Formula & System & Theory & Remark & IR intensity per cell from the dynamic dipole normal to the surface [km/mol] \\
\hline
α-cristobalite SiO2(101) with 4.9 single silanols per nm² & band of the antisymmetric deformation of CH3 bonded to O (2 modes per cell) at the reacting site after the step O-H* + Hf(MeCp)2Me(OMe) → O-Hf(MeCp)Me(OMe)* + MeCpH, 1.6 nm² cell & rev-vdW-DF2 & not checked against measurements; the product may have lower forms & 1.0 \\
(111)-oriented silicon with hydrogen surface termination outside the reaction site & band of the antisymmetric Si-H stretch of SiH2 bonded to two Si (one mode per cell) at the reacting site after the step Si2H6(g) → Si2H5* + H* (at two neighbouring top atoms (bare Si and bare Si)), in-plane cell area of 1.2 nm² & rev-vdW-DF2 & not checked against measurements; the product may have lower forms & 0.0 \\
bare monoclinic HfO2 (-111) slab & band of the antisymmetric Hf-O stretch of O bonded to three Hf and Mo (one mode per cell) at the reacting site after the step MoCl5 → MoCl4* + Cl*, in-plane cell area of 1.3 nm² & r2SCAN+rVV10 & not checked against measurements; the product may have lower forms; less sure, as it couples to atoms that were held & 0.1 \\
(0001)-oriented β-Si3N4 with 6.0 NH2 and 6.0 NH surface species per nm² & band of the antisymmetric N-H stretch of weakly hydrogen-bonded NH2 bonded to Si (7 modes per cell) at the reacting site before the step N-H* + HfI4 → N-HfI3* + HI, in-plane cell area of 1.5 nm² & r2SCAN+rVV10 & not checked against measurements & 26 \\